Calculated properties

Formula, Space group, Method, Result
tetragonal KNaCeBr6, "P42nm, tetragonal", r2SCAN+rVV10, ⟨q_Bader⟩(K) 0.85 e; ⟨q_Bader⟩(Na) 0.88 e; ⟨q_Bader⟩(Ce) 2.07 e; ⟨q_Bader⟩(Br) -0.63 e
orthorhombic Mn5PdPt6, "Immm, orthorhombic", r2SCAN meta-GGA, ⟨q_Bader⟩(Mn) 0.98 e; ⟨q_Bader⟩(Pd) -0.18 e; ⟨q_Bader⟩(Pt) -0.79 e
tetragonal ScAg3Au12, "P4/mmm, tetragonal", r2SCAN meta-GGA, ⟨q_Bader⟩(Sc) 1.75 e; ⟨q_Bader⟩(Ag) 0.29 e; ⟨q_Bader⟩(Au) -0.22 e
trigonal La3Rh4Bi2Sb2, "P-3m1, trigonal", r2SCAN meta-GGA, ⟨q_Bader⟩(La) 1.50 e; ⟨q_Bader⟩(Rh) -0.91 e; ⟨q_Bader⟩(Bi) 0.13 e; ⟨q_Bader⟩(Sb) -0.57 e
trigonal RbAgCrO4, "P31c, trigonal", r2SCAN meta-GGA, ⟨q_Bader⟩(Rb) 0.90 e; ⟨q_Bader⟩(Ag) 0.76 e; ⟨q_Bader⟩(Cr) 2.16 e; ⟨q_Bader⟩(O) -0.95 e
orthorhombic Au2InBi, "Pmmn, orthorhombic", r2SCAN meta-GGA, ⟨q_Bader⟩(Au) -0.62 e; ⟨q_Bader⟩(In) 0.78 e; ⟨q_Bader⟩(Bi) 0.46 e
CsCl-type GdAg, "Pm-3m, cubic", r2SCAN meta-GGA, ⟨q_Bader⟩(Gd) 1.40 e; ⟨q_Bader⟩(Ag) -1.40 e
orthorhombic Sc3Rh4Si4, "Immm, orthorhombic", r2SCAN meta-GGA, ⟨q_Bader⟩(Sc) 1.61 e; ⟨q_Bader⟩(Rh) -1.10 e; ⟨q_Bader⟩(Si) -0.11 e
monoclinic Li6B4O9, "P21/c, monoclinic", r2SCAN meta-GGA, ⟨q_Bader⟩(Li) 0.90 e; ⟨q_Bader⟩(B) 2.41 e; ⟨q_Bader⟩(O) -1.67 e
orthorhombic SrCaMnS3, "Pnma, orthorhombic", r2SCAN meta-GGA, ⟨q_Bader⟩(Sr) 1.54 e; ⟨q_Bader⟩(Ca) 1.55 e; ⟨q_Bader⟩(Mn) 1.13 e; ⟨q_Bader⟩(S) -1.40 e
rhombohedral K2Pb(SeO4)2, "R-3m, rhombohedral", r2SCAN meta-GGA, ⟨q_Bader⟩(K) 0.89 e; ⟨q_Bader⟩(Pb) 1.54 e; ⟨q_Bader⟩(Se) 2.95 e; ⟨q_Bader⟩(O) -1.15 e
tetragonal Th2Tl, "I4/mcm, tetragonal", r2SCAN meta-GGA, ⟨q_Bader⟩(Th) 0.67 e; ⟨q_Bader⟩(Tl) -1.34 e
monoclinic TlCu(SeO4)(OH), "P21/m, monoclinic", r2SCAN+U, ⟨q_Bader⟩(Tl) 0.84 e; ⟨q_Bader⟩(Cu) 1.30 e; ⟨q_Bader⟩(H) 0.62 e; ⟨q_Bader⟩(Se) 2.92 e; ⟨q_Bader⟩(O) -1.14 e
cubic Fr2LiTlCl6, "Fm-3m, cubic", r2SCAN+rVV10, ⟨q_Bader⟩(Fr) 0.88 e; ⟨q_Bader⟩(Li) 0.92 e; ⟨q_Bader⟩(Tl) 1.41 e; ⟨q_Bader⟩(Cl) -0.68 e
tetragonal FeNiPd6, "P4/mmm, tetragonal", r2SCAN meta-GGA, ⟨q_Bader⟩(Fe) 0.87 e; ⟨q_Bader⟩(Ni) 0.40 e; ⟨q_Bader⟩(Pd) -0.21 e
LiZr3In4, P4/mmm, r2SCAN meta-GGA, ⟨q_Bader⟩(Li) 0.84 e; ⟨q_Bader⟩(Zr) 0.88 e; ⟨q_Bader⟩(In) -0.87 e
orthorhombic Ca2ZnSn, "Amm2, orthorhombic", r2SCAN meta-GGA, ⟨q_Bader⟩(Ca) 1.36 e; ⟨q_Bader⟩(Zn) -1.07 e; ⟨q_Bader⟩(Sn) -1.65 e
triclinic C30H8F10N4, "P-1, triclinic", r2SCAN+rVV10, ⟨q_Bader⟩(C) 0.37 e; ⟨q_Bader⟩(H) 0.11 e; ⟨q_Bader⟩(N) -1.29 e; ⟨q_Bader⟩(F) -0.67 e
cubic Cs2LiYF6, "Fm-3m, cubic", r2SCAN meta-GGA, ⟨q_Bader⟩(Cs) 0.91 e; ⟨q_Bader⟩(Li) 0.94 e; ⟨q_Bader⟩(Y) 2.35 e; ⟨q_Bader⟩(F) -0.85 e
C14H12CuN2O8S2, P-1, r2SCAN+rVV10, ⟨q_Bader⟩(N) -1.44 e; ⟨q_Bader⟩(H) 0.28 e; ⟨q_Bader⟩(Cu) 1.26 e; ⟨q_Bader⟩(C) 0.17 e; ⟨q_Bader⟩(O) -1.30 e; ⟨q_Bader⟩(S) 3.10 e
tetragonal Er3Ga2, "I4/mcm, tetragonal", r2SCAN meta-GGA, ⟨q_Bader⟩(Er) 1.33 e; ⟨q_Bader⟩(Ga) -2.00 e
orthorhombic Al5As3S3, "Pmm2, orthorhombic", r2SCAN meta-GGA, ⟨q_Bader⟩(Al) 2.20 e; ⟨q_Bader⟩(As) -2.10 e; ⟨q_Bader⟩(S) -1.56 e
triclinic Ni(UO2)2(AsO4)2·12H2O, "P-1, triclinic", r2SCAN+U+rVV10, ⟨q_Bader⟩(Ni) 1.42 e; ⟨q_Bader⟩(U) 3.09 e; ⟨q_Bader⟩(H) 0.64 e; ⟨q_Bader⟩(As) 2.86 e; ⟨q_Bader⟩(O) -1.19 e
orthorhombic SrNiP2, "Cmcm, orthorhombic", r2SCAN meta-GGA, ⟨q_Bader⟩(Sr) 1.39 e; ⟨q_Bader⟩(Ni) 0.02 e; ⟨q_Bader⟩(P) -0.71 e